First-principles data

formula  system  method  remark  log10 of the uptake rate on oxidised TiN over that on SiOCH at 150 °C
TiN(111), with a full layer of O in the places of the next N, and H on one O in three versus methylated amorphous SiO2 (a model of SiOCH), with 2.8 Si-CH3 and 1.4 OH per nm²  initial uptake of tricarbonyl(trimethylenemethane)ruthenium after the inhibitor bis(dimethylamino)dimethylsilane (100 Pa; a layer with a one-molecule gap in each cell wherever it stays, which leaves SiOCH with none), precursor gas at 10 Pa  transition-state theory on r2SCAN+rVV10 (no better than guessing on published processes)  this method missed its lab check on sticking probabilities; first steps on ideal surfaces, not a film's selectivity; one patch of a glass that a learned potential made; the slab may have a lower form; this approach missed its lab check on selectivity; uptake on SiOCH may be too low; uptake on oxidised TiN is rough  -4.2